Computed values

| Compound | Space group | Case | Functional | Remark | Result |
|---|---|---|---|---|---|
| HfSiO4 | I41/amd | Ti on Hf's site, net spin 1 μB at charge +1 and 0 μB at charge 0 | DFT-HSE06 | - | mass-weighted structural difference ΔQ = (Σ m_i ΔR_i²)^½ between charge states +1 and 0 3.29 amu^½ Å; largest single-atom relaxation between charge states +1 and 0 0.42 Å |
| interstitial H near the interface of SiO2 on the polar faces of Al0.25Ga0.75N | - | 1.5 Å into the amorphous SiO2 from interface 1, the metal face, (0001), of Al0.25Ga0.75N against SiO2, bonded to 1 N at charge +1, bonded to 1 Al at charge -1 | DFT-HSE06 | one site in one model; its depth differs with its charge; this method missed its lab check; includes rebonding | mass-weighted atomic displacement on charge capture or emission, ΔQ (+1/-1) 15.3 amu^½ Å |
| interstitial O near the interface of amorphous HfO2 on monolayer MoS2 | - | 0.0 Å into the monolayer MoS2 from interface 2, bonded to 1 Hf + 1 S at charge 0, bonded to 1 Hf + 1 S at charge -2 | HSE06+D3(BJ) | one site in one model; includes a wider rearrangement of the stack; not converged with the cell's size; this method missed its lab check | mass-weighted atomic displacement on charge capture or emission, ΔQ (0/-2) 6.3 amu^½ Å |
| cubic diamond (C) | - | (C_i + H_i) complex, overall spin moment 1 μB when the defect charge is 0, 0 μB when it is -1 | HISS | - | mass-weighted structural difference ΔQ = (Σ m_i ΔR_i²)^½ between charge states 0 and -1 0.24 amu^½ Å; largest single-atom relaxation between charge states 0 and -1 0.02 Å |
| N vacancy close to the Si3N4/GaN interface for the two polar orientations of GaN | - | 0.8 Å deep in GaN from interface 2, the N-polar (000-1) face of GaN in contact with Si3N4, coordinated by 3 Ga and 1 Si | DFT-HSE06 | one site in one model; not converged with the cell's size; this method missed its lab check; includes rebonding | mass-weighted atomic displacement on charge capture or emission, ΔQ (+1/-1) 16.0 amu^½ Å |
| GaN | - | (Be_Ga + Vac_Ga) complex, N↑ − N↓ equivalent to 3 μB at q = -1 and 2 μB at q = -2, higher-lying local minimum at q = -2 | DFT-r2SCAN | the spin is unsure | mass-weighted structural difference ΔQ = (Σ m_i ΔR_i²)^½ between charge states -1 and -2 1.32 amu^½ Å; largest single-atom relaxation between charge states -1 and -2 0.08 Å |
| C at an interstitial site near the interface between (11-20)-oriented 4H-SiC and its SiO2 overlayer | - | 0.7 Å into the amorphous SiO2 from interface 2, bonded to 1 C + 1 O at charge +2, bonded to 1 C + 1 O + 1 Si at charge -2 | DFT-HSE06 | one site in one model; this method missed its lab check; includes rebonding | mass-weighted atomic displacement on charge capture or emission, ΔQ (+2/0) 6.7 amu^½ Å |
| alpha-quartz SiO2 | P3221 | N on O's site next to interstitial H, net spin 1 μB at charge +1 and 0 μB at charge 0 | DD-r²SCAN | - | mass-weighted structural difference ΔQ = (Σ m_i ΔR_i²)^½ between charge states +1 and 0 1.94 amu^½ Å; largest single-atom relaxation between charge states +1 and 0 0.17 Å |
| oxygen interstitial near the heterointerface of an amorphous HfO2 film on amorphous InGa3Zn2O8 | - | 1.0 Å from interface 2 inside amorphous InGa3Zn2O8, coordinated by 1 Hf + 1 In + 2 O in the +2 charge state and by 2 Hf + 1 In in the -2 state | DFT-HSE06 | one site in one model; a metastable level; the glass itself may hold the carrier; the defect moves or rebonds away from this site; this method missed its lab check; includes rebonding | mass-weighted atomic displacement on charge capture or emission, ΔQ (0/-1) 15.1 amu^½ Å |
| ordered Hf0.5Zr0.5O2 | Pc, monoclinic | (C_O + H_i) complex, 2Hf+1Zr-coordinated O site (mean 2.11 Å), net spin polarization 1 μB in the +2 charge state and 0 μB in the +1 charge state, +1 state taken in its metastable configuration | HISS | it has rearranged away from the named sites; one charge is never the lowest (negative U) | mass-weighted structural difference ΔQ = (Σ m_i ΔR_i²)^½ between charge states +2 and +1 2.12 amu^½ Å; largest single-atom relaxation between charge states +2 and +1 0.22 Å |
| diamond cubic Si | Fd-3m | Pt on Si's site next to Sb on Si's site, net spin 1 μB at charge 0 and 0 μB at charge -1 | DFT-r2SCAN | the spin is unsure | mass-weighted structural difference ΔQ = (Σ m_i ΔR_i²)^½ between charge states 0 and -1 4.80 amu^½ Å; largest single-atom relaxation between charge states 0 and -1 0.28 Å |
| m-HfO2 | - | (Si_Hf + Vac_O) complex, 3-fold Hf-coordinated O site, mean distance 2.08 Å, total magnetic moment 0 μB for q = -2 and 1 μB for q = -3, metastable configuration for q = -3 | DFT-HSE06 | it has rearranged away from the named sites; one charge is never the lowest (negative U) | mass-weighted structural difference ΔQ = (Σ m_i ΔR_i²)^½ between charge states -2 and -3 4.67 amu^½ Å; largest single-atom relaxation between charge states -2 and -3 0.36 Å |
| cassiterite (O2Sn) | - | N_O center, overall spin moment 0 μB when the defect charge is +5, 1 μB when it is +4 | DFT-HSE06 | it has rearranged away from the named sites; the same atoms are lower as another defect; an unsure charge correction | mass-weighted structural difference ΔQ = (Σ m_i ΔR_i²)^½ between charge states +5 and +4 4.07 amu^½ Å; largest single-atom relaxation between charge states +5 and +4 0.24 Å |
| MgO | - | Zr_Mg center, overall spin moment 1 μB when the defect charge is +1, 2 μB when it is 0 | DFT-HSE06 | - | mass-weighted structural difference ΔQ = (Σ m_i ΔR_i²)^½ between charge states +1 and 0 1.11 amu^½ Å; largest single-atom relaxation between charge states +1 and 0 0.11 Å |
| beta-Ga2O3 | C2/m | Mg on Ga's site next to a vacancy of Ga, on the Ga site with 4 O neighbours at a mean 1.84 Å and the Ga site with 6 O neighbours at a mean 2.00 Å, net spin 1 μB at charge +1 and 2 μB at charge 0, in a metastable form at charge +1 and 0 | DFT-HSE06 | the same atoms are lower as another defect; may be a broken-symmetry spin state; one charge is never the lowest (negative U); the pair isn't bound at some charges | mass-weighted structural difference ΔQ = (Σ m_i ΔR_i²)^½ between charge states +1 and 0 2.38 amu^½ Å; largest single-atom relaxation between charge states +1 and 0 0.13 Å |
| InGaZnO4 | P2/m | Al on Zn's site next to a vacancy of Zn, with its cations ordered, net spin 1 μB at charge 0 and 0 μB at charge -1 | DD-r²SCAN | one charge is never the lowest (negative U) | mass-weighted structural difference ΔQ = (Σ m_i ΔR_i²)^½ between charge states 0 and -1 3.91 amu^½ Å; largest single-atom relaxation between charge states 0 and -1 0.26 Å |
| near-interface Si vacancy in HfO2/Si(001) | - | 1.6 Å into the Si from interface 2, the lower (001) face of Si against HfO2, at a site bonded to 4 Si | DFT-HSE06 | one site in one model; one charge is only metastable; a nearby site is lower; a lower state of another sort isn't counted; the defect moves or rebonds away from this site; includes a wider rearrangement of the stack; not converged with the cell's size; this method missed its lab check; includes rebonding | mass-weighted atomic displacement on charge capture or emission, ΔQ (+1/0) 39.0 amu^½ Å |
| 4H-SiC | P63mc | Sc on Si's site next to a vacancy of Si, on the quasi-cubic site of Si and the quasi-cubic site of Si, net spin 1 μB at charge 0 and 2 μB at charge -1 | DFT-r2SCAN | the same atoms are lower as another defect; the spin is unsure; may be a broken-symmetry spin state | mass-weighted structural difference ΔQ = (Σ m_i ΔR_i²)^½ between charge states 0 and -1 0.97 amu^½ Å; largest single-atom relaxation between charge states 0 and -1 0.18 Å |
| alpha-alumina | R-3c | Bi substituting for Al, μ_tot(q = 0) = 0 μB, μ_tot(q = -1) = 1 μB | DD-r²SCAN | - | mass-weighted structural difference ΔQ = (Σ m_i ΔR_i²)^½ between charge states 0 and -1 3.93 amu^½ Å; largest single-atom relaxation between charge states 0 and -1 0.25 Å |
| zinc-blende SZn | - | P_S center, overall spin moment 0 μB when the defect charge is +1, 1 μB when it is 0 | DFT-r2SCAN | the spin is unsure; one charge would lose its carrier to a band | mass-weighted structural difference ΔQ = (Σ m_i ΔR_i²)^½ between charge states +1 and 0 10.45 amu^½ Å; largest single-atom relaxation between charge states +1 and 0 0.82 Å |
| bixbyite In2O3 | Ia-3, cubic | (Zn_In + H_i) complex, 6-fold O-coordinated In site, mean distance 2.19 Å, total magnetic moment 1 μB for q = +1 and 0 μB for q = 0, metastable configuration for q = +1 | DD-r²SCAN | - | mass-weighted structural difference ΔQ = (Σ m_i ΔR_i²)^½ between charge states +1 and 0 3.28 amu^½ Å; largest single-atom relaxation between charge states +1 and 0 0.28 Å |
| interstitial H near the interface of HfO2 on In-terminated InAs(001) | - | 1.3 Å into the InAs from interface 1, the upper cation-terminated (001) face of InAs against HfO2, bonded to 1 O at charge +1, bonded to 1 O at charge -1 | DFT-HSE06 | one site in one model; one charge is only metastable; the H stays a proton, with its electrons on the stack's own atoms; its depth differs with its charge; this method missed its lab check; includes rebonding | mass-weighted atomic displacement on charge capture or emission, ΔQ (+1/-1) 23.9 amu^½ Å |
| O vacancy near the interface of monoclinic-phase ZrO2(001) on an amorphous SiO2 layer | - | z = 4.6 Å into a-SiO2 (z = 0 at interface 2), bonding neighbors: 2 Si | DFT-HSE06 | one site in one model; a metastable level; this method missed its lab check; includes rebonding | mass-weighted atomic displacement on charge capture or emission, ΔQ (+1/0) 13.5 amu^½ Å |
| GaSb | - | Vac_Ga center, overall spin moment 2 μB when the defect charge is -1, 1 μB when it is -2 | HISS | the spin is unsure | mass-weighted structural difference ΔQ = (Σ m_i ΔR_i²)^½ between charge states -1 and -2 3.29 amu^½ Å; largest single-atom relaxation between charge states -1 and -2 0.11 Å |
| CuAu-type In0.5Ga0.5As | - | Ag_Ga center, overall spin moment 1 μB when the defect charge is -1, 0 μB when it is -2 | HISS | - | mass-weighted structural difference ΔQ = (Σ m_i ΔR_i²)^½ between charge states -1 and -2 2.21 amu^½ Å; largest single-atom relaxation between charge states -1 and -2 0.08 Å |
| CdTe | - | Os_Cd center, overall spin moment 0 μB when the defect charge is +2, 1 μB when it is +1 | HISS | - | mass-weighted structural difference ΔQ = (Σ m_i ΔR_i²)^½ between charge states +2 and +1 5.46 amu^½ Å; largest single-atom relaxation between charge states +2 and +1 0.18 Å |
| AlN | - | (O_N + H_i) complex, overall spin moment 1 μB when the defect charge is +1, 0 μB when it is 0 | DFT-HSE06 | one charge is never the lowest (negative U) | mass-weighted structural difference ΔQ = (Σ m_i ΔR_i²)^½ between charge states +1 and 0 1.52 amu^½ Å; largest single-atom relaxation between charge states +1 and 0 0.32 Å |
| hydrogen interstitial near the heterointerface of an amorphous HfO2 film on amorphous Al2O3 | - | host a-Al2O3, depth from interface 1: 1.1 Å, bonded neighbors: 1 O at q = +1, 1 Al and 1 Hf at q = -1 | DFT-HSE06 | one site in one model; its depth differs with its charge; this method missed its lab check; includes rebonding | mass-weighted atomic displacement on charge capture or emission, ΔQ (+1/-1) 8.3 amu^½ Å |
| an O vacancy near the interface of nitrided SiO2 on Si(001) | - | 4.0 Å into the amorphous SiO2 from interface 1, at a site bonded to 2 Si | DFT-HSE06 | one site in one model; a metastable level; this method missed its lab check; includes rebonding | mass-weighted atomic displacement on charge capture or emission, ΔQ (+2/+1) 7.4 amu^½ Å |
| indium interstitial near the heterointerface of an amorphous Al2O3 film on amorphous InGaZn4O7 | - | 4.6 Å into the amorphous Al2O3 from interface 1, bonded to 5 O at charge +3, bonded to 1 Al + 3 O at charge +1 | DFT-HSE06 | one site in one model; one charge is only metastable; includes a wider rearrangement of the stack; not converged with the cell's size; this method missed its lab check; includes rebonding | mass-weighted atomic displacement on charge capture or emission, ΔQ (+3/+1) 20.7 amu^½ Å |
| antiferrodistortive O3SrTi | - | Ru_Ti center, overall spin moment 2 μB when the defect charge is 0, 1 μB when it is -1 | DFT-HSE06 | depends on the cell's size; may include a distortion of the host itself | mass-weighted structural difference ΔQ = (Σ m_i ΔR_i²)^½ between charge states 0 and -1 1.41 amu^½ Å; largest single-atom relaxation between charge states 0 and -1 0.10 Å |
| interstitial H near the interface of Al2O3 on cation-terminated In0.5Ga0.5As(001) | - | 4.4 Å into the amorphous Al2O3 from interface 1, the upper cation-terminated (001) face of In0.5Ga0.5As against Al2O3, bonded to 1 O at charge +1, bonded to 1 Al at charge -1 | DFT-HSE06 | one site in one model; one charge is only metastable; not converged with the cell's size; its depth differs with its charge; this method missed its lab check; includes rebonding | mass-weighted atomic displacement on charge capture or emission, ΔQ (+1/0) 10.1 amu^½ Å |